According to HSE06 with spin-orbit coupling, Ga4WO6Se2 (Pm, No. 6) has an energy gap Eg from the HSE06 hybrid functional with spin–orbit interaction of 1.63 eV, a VB-edge spin splitting Δv from HSE06 of 532 meV, a CBM spin splitting (HSE06) of 230 meV, a HSE06 VBM valley splitting of 532 meV and a difference between the minimum direct gap and the fundamental gap (HSE06+SOC) of 0.03 eV.

At the HSE06 with spin-orbit coupling level, Cs2NaCdBiTe (Pmc21, No. 26) shows an energy gap Eg from the HSE06 hybrid functional with spin–orbit interaction of 0.61 eV, a VB-edge spin splitting Δv from HSE06 of 276 meV, a linear-in-k spin-splitting parameter of the valence band edge from HSE06 of 3.18 eV Å, a proportion of Rashba-type spin texture at the VB edge calculated with HSE06 of 51 %, a single-axis spin fraction at the valence band edge in HSE06 of 100 % and a HSE06 overall share of valence-band-edge spins along a single axis of 99 %.